First-principles data

When the reaction N-H* + VOCl3 → N-VOCl2* + HCl (first ligand exchange) on β-Si3N4(0001) with 6.0 NH2 and 6.0 NH per nm² (1.50 nm² cell) is calculated with RPBE//r²SCAN+rVV10 (remark: r2SCAN+rVV10 missed its lab check on barriers), the forward reaction barrier from the adsorbed state is 0.59 eV, the E_TS − E(separated reactants) is 0.71 eV, the E_b,rev referenced to the adsorbed products is 0.31 eV and the energetic span of the reaction path, desorption included (largest rise from any state to a later one) is 0.71 eV.
When the ligand transfer O* + TiF4 → O-TiF3* + F*, which hands F to a top Sn atom (originally bonded to 5 O) on bare r-SnO2(110) (r = rutile) (cell area 1.29 nm²) is calculated with r²SCAN+rVV10 (remark: not checked against measurements; a higher saddle may lie on the way; sensitive to the slab's thickness; the saddle may be that of another motion), the intrinsic barrier from the adsorbed state is 0.35 eV, the E_TS − E_separated reactants is -1.86 eV, the activation energy of the reverse reaction is 0.29 eV and the overall barrier (largest rise from any state to a later one) is 0.35 eV.
When the etch step (*GeH)(*Si)2Si(OH) + HCl(g) → (*GeH)(*Si)SiCl(OH) + *SiH (HCl breaking the Si-Si back bond) on Si0.5Ge0.5(100) with Si–Ge heterodimers capped by OH at Si and H at Ge, on alternate sides of the row (Si site with starting neighbours O 1.66 Å, Si 2.35 Å, Si 2.37 Å, Ge 2.47 Å, cell area 1.22 nm²) is calculated with r²SCAN+rVV10 (remark: this method missed its lab check on barriers; a lower path may exist; one random arrangement of the alloy), the intrinsic barrier from the adsorbed state is 1.49 eV, the E_TS − E_separated reactants is 1.02 eV and the activation energy of the reverse reaction is 1.69 eV.
When the reaction Si-N + CH3OH → Si-OCH3 + H-N of one molecule with one Si-N bond in Si2N2O glass (cleavage of one typical 1.75 Å bond between the attacked Si (bonded to 1 O, 3 N) and N (bonded to 3 Si, at 87° and 134° to the cleaved bond)) is calculated with r²SCAN on r²SCAN+rVV10 geometries (remark: barely checked against measurements; a learned potential made the glass; other bonds change too; probably about 0.2 eV too low, to judge by coupled cluster on molecules; includes the molecule's move from another atom, where it may react more easily; the attacked bond doesn't fully break), the E_TS − E(lowest state of the molecule beside the bond) is 3.52 eV.